Relaxed structures from a DFT study of a neutral Pb atom on Ge's site in H-covered Ge(001)-2×1

They can include metastable forms and reference structures, such as a clean host or a free molecule. Learned potentials proposed many of the starting structures, and made any amorphous part.

A slab (Ge111H24Pb), relaxed in r2SCAN+rVV10 with the first 32 atoms held:
136
Lattice="11.3144 0 0 0 11.3144 0 0 0 32.5" pbc="T T F"
H 3.415 0.586 6
H 9.072 0.586 6
H 5.071 2.242 6
H 10.728 2.242 6
H 0.586 3.415 6
H 6.244 3.415 6
H 2.242 5.071 6
H 7.899 5.071 6
H 3.415 6.244 6
H 9.072 6.244 6
H 5.071 7.899 6
H 10.728 7.899 6
H 0.586 9.072 6
H 6.244 9.072 6
H 2.242 10.728 6
H 7.899 10.728 6
Ge 4.243 1.414 7
Ge 9.9 1.414 7
Ge 1.414 4.243 7
Ge 7.072 4.243 7
Ge 4.243 7.072 7
Ge 9.9 7.072 7
Ge 1.414 9.9 7
Ge 7.072 9.9 7
Ge 0 0 8.414
Ge 5.657 0 8.414
Ge 2.829 2.829 8.414
Ge 8.486 2.829 8.414
Ge 0 5.657 8.414
Ge 5.657 5.657 8.414
Ge 2.829 8.486 8.414
Ge 8.486 8.486 8.414
Ge 1.414 1.413 9.819
Ge 7.071 1.418 9.824
Ge 4.247 4.242 9.823
Ge 9.896 4.244 9.816
Ge 1.415 7.073 9.826
Ge 7.073 7.067 9.816
Ge 4.242 9.899 9.819
Ge 9.902 9.901 9.826
Ge 8.488 0.009 11.234
Ge 5.656 2.827 11.244
Ge 11.306 2.827 11.219
Ge 2.837 5.659 11.234
Ge 8.488 5.659 11.231
Ge 0.002 8.487 11.244
Ge 5.656 8.477 11.219
Ge 2.828 11.313 11.231
Ge 1.408 4.238 12.619
Ge 7.067 9.893 12.618
Ge 4.236 1.406 12.652
Ge 9.906 1.422 12.653
Ge 7.078 4.248 12.65
Ge 4.251 7.076 12.653
Ge 9.898 7.068 12.653
Ge 1.421 9.906 12.656
Ge 2.795 2.822 14.043
Ge 0.017 5.649 14.045
Ge 8.479 8.502 14.045
Ge 5.651 11.28 14.043
Ge 0.008 0.011 14.071
Ge 8.493 2.84 14.069
Ge 5.669 5.664 14.069
Ge 2.84 8.492 14.071
Ge 7.071 1.379 15.428
Ge 4.209 4.242 15.428
Ge 1.414 1.416 15.513
Ge 9.934 4.246 15.481
Ge 1.418 7.071 15.463
Ge 7.077 7.105 15.48
Ge 4.246 9.898 15.512
Ge 9.901 9.903 15.463
Ge 5.555 2.725 16.761
Ge 8.589 5.759 16.841
Ge 8.485 0 16.875
Ge 0.001 2.83 16.944
Ge 2.83 5.655 16.875
Ge 0.019 8.504 16.872
Ge 5.66 8.485 16.944
Ge 2.817 11.301 16.943
Ge 4.245 1.415 18.325
Ge 9.903 1.359 18.332
Pb 7.043 4.214 18.33
Ge 1.441 4.269 18.326
Ge 4.189 7.073 18.331
Ge 9.959 7.129 18.325
Ge 1.392 9.877 18.332
Ge 7.099 9.926 18.326
Ge 5.697 0.035 19.745
Ge 2.864 2.867 19.745
Ge 0.037 5.69 19.745
Ge 8.52 8.522 19.744
Ge 2.782 8.465 19.753
Ge 11.295 11.267 19.753
Ge 8.552 2.686 19.857
Ge 5.515 5.723 19.857
Ge 1.418 1.42 21.065
Ge 9.935 4.239 21.094
Ge 7.069 7.106 21.095
Ge 4.249 9.903 21.064
Ge 7.076 1.374 21.307
Ge 4.203 4.246 21.307
Ge 1.412 7.068 21.272
Ge 9.897 9.897 21.272
Ge 2.832 0.003 22.432
Ge 8.481 5.652 22.431
Ge 0.035 2.839 22.467
Ge 5.669 8.52 22.467
Ge 5.656 2.826 22.724
Ge 11.31 8.481 22.727
Ge 2.805 5.659 22.763
Ge 8.489 11.29 22.763
Ge 4.158 1.328 24.006
Ge 9.995 1.5 24.008
Ge 7.153 4.323 24
Ge 9.808 6.979 24.005
Ge 4.33 7.165 24.008
Ge 1.501 9.986 23.999
Ge 1.333 4.161 24.061
Ge 6.991 9.818 24.061
Ge 0.538 0.528 25.271
Ge 2.308 2.286 25.29
Ge 9.008 3.352 25.266
Ge 10.762 5.12 25.284
Ge 6.182 6.178 25.266
Ge 7.95 7.932 25.284
Ge 3.358 9.023 25.27
Ge 5.116 10.792 25.291
H 0.156 0.133 26.707
H 2.705 2.635 26.735
H 8.613 2.965 26.701
H 11.119 5.513 26.728
H 5.795 5.783 26.701
H 8.343 8.289 26.728
H 2.962 8.641 26.707
H 5.465 11.189 26.735

A slab (Ge111H24Pb), relaxed in r2SCAN+rVV10 with the first 32 atoms held:
136
Lattice="11.3144 0 0 0 11.3144 0 0 0 32.5" pbc="T T F"
H 3.415 0.586 6
H 9.072 0.586 6
H 5.071 2.242 6
H 10.728 2.242 6
H 0.586 3.415 6
H 6.244 3.415 6
H 2.242 5.071 6
H 7.899 5.071 6
H 3.415 6.244 6
H 9.072 6.244 6
H 5.071 7.899 6
H 10.728 7.899 6
H 0.586 9.072 6
H 6.244 9.072 6
H 2.242 10.728 6
H 7.899 10.728 6
Ge 4.243 1.414 7
Ge 9.9 1.414 7
Ge 1.414 4.243 7
Ge 7.072 4.243 7
Ge 4.243 7.072 7
Ge 9.9 7.072 7
Ge 1.414 9.9 7
Ge 7.072 9.9 7
Ge 0 0 8.414
Ge 5.657 0 8.414
Ge 2.829 2.829 8.414
Ge 8.486 2.829 8.414
Ge 0 5.657 8.414
Ge 5.657 5.657 8.414
Ge 2.829 8.486 8.414
Ge 8.486 8.486 8.414
Ge 1.416 1.415 9.825
Ge 7.076 1.396 9.818
Ge 4.244 4.244 9.831
Ge 9.918 4.238 9.811
Ge 1.397 7.075 9.818
Ge 7.071 7.07 9.824
Ge 4.238 9.918 9.811
Ge 9.9 9.899 9.832
Ge 2.826 0.002 11.242
Ge 0.003 2.826 11.242
Ge 5.659 2.799 11.224
Ge 2.8 5.659 11.224
Ge 8.516 5.656 11.211
Ge 5.656 8.515 11.211
Ge 11.311 8.488 11.256
Ge 8.489 11.311 11.256
Ge 7.176 4.149 12.568
Ge 4.15 7.175 12.567
Ge 4.239 1.408 12.669
Ge 9.923 1.403 12.669
Ge 1.409 4.238 12.669
Ge 9.894 7.065 12.67
Ge 1.404 9.922 12.669
Ge 7.066 9.893 12.669
Ge 0.009 0.008 14.093
Ge 2.792 2.791 14.09
Ge 8.523 2.808 14.085
Ge 11.307 5.649 14.086
Pb 5.669 5.669 14.099
Ge 2.81 8.522 14.085
Ge 8.507 8.506 14.093
Ge 5.65 11.306 14.086
Ge 1.401 1.4 15.537
Ge 7.07 1.414 15.48
Ge 9.901 4.245 15.53
Ge 1.415 7.069 15.48
Ge 4.247 9.9 15.53
Ge 9.916 9.914 15.489
Ge 4.139 4.138 15.591
Ge 7.178 7.177 15.646
Ge 8.484 0.003 16.895
Ge 5.655 2.793 16.927
Ge 2.794 5.654 16.927
Ge 0.004 8.483 16.895
Ge 11.313 2.832 16.964
Ge 8.524 5.66 17
Ge 5.661 8.523 17
Ge 2.833 11.312 16.964
Ge 9.872 1.392 18.345
Ge 7.044 4.219 18.346
Ge 4.219 7.043 18.346
Ge 1.393 9.871 18.345
Ge 4.273 1.415 18.376
Ge 1.416 4.272 18.376
Ge 9.956 7.097 18.377
Ge 7.098 9.955 18.377
Ge 5.694 0.037 19.805
Ge 8.449 2.795 19.765
Ge 2.863 2.862 19.766
Ge 5.622 5.622 19.765
Ge 0.037 5.693 19.805
Ge 2.796 8.448 19.765
Ge 8.525 8.524 19.766
Ge 11.28 11.279 19.758
Ge 1.412 1.412 21.073
Ge 9.89 4.241 21.089
Ge 7.073 7.072 21.074
Ge 4.242 9.889 21.089
Ge 7.075 1.426 21.298
Ge 4.243 4.243 21.283
Ge 1.427 7.074 21.299
Ge 9.903 9.903 21.282
Ge 11.313 2.824 22.446
Ge 2.825 11.312 22.446
Ge 8.477 5.658 22.453
Ge 5.658 8.476 22.453
Ge 8.49 0.001 22.741
Ge 5.657 2.837 22.748
Ge 2.837 5.656 22.748
Ge 0.002 8.49 22.741
Ge 4.156 1.329 24.013
Ge 9.988 1.499 24.02
Ge 1.329 4.154 24.012
Ge 7.153 4.335 24.029
Ge 9.814 6.987 24.014
Ge 4.335 7.153 24.029
Ge 6.988 9.814 24.014
Ge 1.499 9.988 24.02
Ge 0.535 0.535 25.281
Ge 2.297 2.296 25.275
Ge 9.021 3.363 25.275
Ge 10.784 5.125 25.271
Ge 6.197 6.196 25.293
Ge 7.958 7.958 25.279
Ge 3.363 9.021 25.276
Ge 5.126 10.783 25.271
H 0.154 0.153 26.722
H 2.682 2.681 26.714
H 8.644 2.983 26.718
H 11.167 5.508 26.711
H 5.818 5.817 26.735
H 8.346 8.346 26.716
H 2.983 8.644 26.718
H 5.508 11.167 26.711
